Calculated properties

| Formula | System | Method | Remark | Result |
|---|---|---|---|---|
| CH2NHC* → CHNHC* + H* on Ni(111) | - | harmonic transition-state theory on optB88-vdW//rev-vdW-DF2 | the same calculation in rev-vdW-DF2 missed its lab check on barriers | log10 of the forward rate constant in s⁻¹ (200 °C) 5.9; log10 of the forward rate constant in s⁻¹ (300 °C) 7.2; log10 of the forward rate constant in s⁻¹ (400 °C) 8.2; log10 of the backward rate constant in s⁻¹ (300 °C, per site at unit coverages) 7.7 |
| bare ruthenium(0001) | bis(cyclopentadienyl)ruthenium adsorbed on a full inhibitor layer of acetylacetone (enol) (bound by Hacac → C5H7O2* + ½ H2; 2.5 per nm²), surface cell area 1.57 nm² | r2SCAN+rVV10 | - | shortest distance from the molecule's H to an inhibitor's O 2.32 Å; height of the precursor's Ru above the undisturbed layer's top heavy atom -0.1 Å; net Bader charge of the adsorbed molecule 0.00 e |
| pristine (001) facet of C54-type TiSi2 | Al atom (bonded to 2 C and Cl, and to Si and Ti of the surface) of intact adsorbed AlMe2Cl, adsorbate coverage of 0.64 per nm² | r2SCAN+rVV10 | the thin slab distorts; the surface is metastable, as it has a lower form; at best metastable, as a reacted form is lower | shortest bond length Al-C 1.96 Å; longest bond length Al-C 2.03 Å; bond length Al-Cl 2.34 Å; bond length Al-Si (to the surface) 2.45 Å; bond length Al-Ti (to the surface) 2.95 Å; height above the adsorbate-free surface's top heavy atom 2.2 Å |
| silicon (Si) | complex formed by a substitutional B dopant and Cr in an interstitial position, charge +1, spin 2, about Cs symmetry, nucleus: Si with 4 Si at 2.36 to 2.42 Å and 1 Cr at 2.82 Å, 2.82 Å from the atom with the most spin, mean of 2 alike | PBEsol on HSE06 geometries | the isotropic part lacks core polarization | isotropic ²⁹Si hyperfine coupling a -1.39 MHz; axial ²⁹Si hyperfine coupling b (A∥ = a + 2b) -1.77 MHz |